Calculated properties

crystal; symmetry; case; experiment; functional; remark; result
Mg2Zn2S3Se; P3m1; (11-20) surface, 9.9 Å film; -; optB88-vdW; -; ionization potential 6.0 eV
(11-20) LiAlS2 surface; P3m1; thickness t = 11.3 Å; -; rev-vdW-DF2; -; calculated band gap 2.4 eV
PbSn4SeTe4; I4mm; -; -; GGA-PBE; -; calculated band gap 0.2 eV
ZnGeHf2O6; R3; -; -; r²SCAN0; -; calculated band gap 4.3 eV
CdO; Fm-3m; neutral oxygen vacancy (V_O), in the oxygen-rich limit, using a cell of 32 atoms; -; GGA-PBE; -; formation energy 2.6 eV
(110) MgAg2Al surface; Fm-3m; thickness t = 6.9 Å; -; rev-vdW-DF2; -; work function 4.5 eV
InAl3As4; Amm2; -; -; vdW-DF-C09; -; hole mass (harmonic mean over directions) 0.189 m_e
KLiAg6Se4; Cm; -; -; GGA-PBEsol; -; density of states within about 0.4 eV of the Fermi level 0.072 states/eV per atom
ordered BiCl1.5I1.5; -; isolated sheet; -; revPBE+D3(BJ); doubtful; electron affinity 4.0 eV
(110) GaAs surface; -; thickness t = 10.0 Å; surface energy = 0.87 J/m² ((110) face, fracture energy, fracture experiments); AM05; -; surface energy 0.7 J/m²
(110) Mo surface; -; thickness t = 13.4 Å; -; LDA (VWN); -; density of states within about 0.2 eV of the Fermi level 0.841 states/eV per atom
(101) TiNiSi4 surface; P4/mmm; thickness t = 12.6 Å; -; r²SCAN; -; work function 5.0 eV
Mg6S5Se; P3m1; antimony incorporated on the selenium sublattice (Sb_Se), substitution level 1/4; -; GGA-PBE; doubtful: it includes the strain energy of another functional's geometry; substitution energy 3.5 eV
Sc2GaAlO6; R3; -; -; MACE-MPA-0 (machine-learned potential); -; formation energy -3.1 eV per atom
Ga2AlAsSb2; P3m1; Si substituting for Al, 1 in 4; -; r²SCAN; -; calculated gap between filled and empty levels 0.000 eV
1T-TiS2; -; neutral sulfur self-interstitial (S_i), biaxially strained by +1.5% in the (0001) plane, cell of 27 atoms; -; PBE+D3(BJ); -; largest shift of a host atom 1.023 Å
α-quartz SiO2; P3221; (0001) surface, 5.5 Å film; SiO2 (amorphous): electron affinity = 0.9 eV (300 K, approximate); GGA-PBE; -; electron affinity 4.3 eV
hexagonal La2O3; -; neutral copper interstitial (Cu_i), O-rich chemical potentials, 30 atoms per supercell, biaxial ε_∥ = +2% in (0001); -; GGA-PBE; -; formation energy 3.9 eV
Mg2PbO4; Fd-3m; -; -; DFT-LDA; -; formation energy -2.3 eV per atom
In4Ga2Se5S; Cm; -; -; PBE+D3(BJ); -; calculated band gap 0.5 eV
Co2Ni2SiGe; Pm; -; -; GGA-PBE; -; formation energy -0.3 eV per atom
TiFe; Pm-3m; Co substituting for Fe, 12.5% Co; -; GGA-PBEsol; -; "lattice constant a 2.922 Å; mean distance from the doped site to its 8 nearest neighbours 2.536 Å; change in volume per atom 0.179 %"
Cu3Sn; P63/mmc; (0001) surface, 4.3 Å film; -; vdW-DF-cx; -; work function 4.5 eV
BiCrS2Br2; Pmm2; isolated sheet, 1 monolayer; -; rev-vdW-DF2; -; "density of states within about 0.2 eV of the Fermi level 0.222 states/eV per atom; spin polarisation near the Fermi level 99.99 %; largest spin moment on one atom 2.951 μB"
(100) orthorhombic Cu2GeSe3 surface; -; thickness t = 8.1 Å; -; GGA-PBE; -; surface energy 0.3 J/m²
MnFePtNi9; Amm2; -; -; GGA-PBE; -; "density of states within about 0.4 eV of the Fermi level 1.141 states/eV per atom; spin polarisation near the Fermi level -34.65 %; largest spin moment on one atom 3.146 μB"
Sr2FePtO6; P4/mmm; -; -; GGA-PBE; -; calculated band gap 0.0 eV
cubic Ca2Ge; -; neutral germanium vacancy (V_Ge), in the germanium-rich limit, using a cell of 48 atoms; -; GGA-PBEsol; -; formation energy 2.7 eV
(010) Sn2Sb2Se5 surface; Cm; thickness t = 8.9 Å; -; GGA-PBE; -; "mean distance to the nearest neighbour 2.744 Å; distance between the film's outermost nuclei 6.177 Å; shortest distance between two atoms 2.566 Å"
ordered Sn0.5Ge0.5S; Pmc21; -; -; HSE06@PBE; -; calculated smallest direct gap 1.586 eV
In2AlAsSb2; P3m1; Cd substituting for In (next to 1 As and 3 Sb), 1 in 8; -; GGA-PBE; -; substitution energy 0.4 eV
ordered GaSe0.5S0.5; P-6m2; chlorine incorporated on the sulfur sublattice (Cl_S), substitution level 1/8; -; HSE03; -; "calculated widest gap near the Fermi level 0.608 eV; calculated gap between filled and empty levels 0.000 eV"